{"formula": "Li4CrAsO6", "sg": "C2", "xc": "r2SCAN+U", "net moment [μB per atom]": 0.00}